r2SCAN+rVV10 run on Ge(001)-(2×1)-H surface, neutral N atom on Ge's site, surface supercell of 1.28 nm² finished: average length of the bonds to the host lattice formed by nitrogen in the topmost atomic plane = 2.09 angstrom, mean bond length of N to its host neighbors in the third layer below a dimer row = 2.08 angstrom, mean N–host bond length in the fourth atomic layer (under a dimer row) = 2.10 angstrom, mean distance from nitrogen in the sixth atomic layer to its bonded host neighbours = 2.12 angstrom, average N–host bond length, ninth atomic layer = 2.13 angstrom, mean N–host bond length at a top-layer site stripped of its H = 1.93 angstrom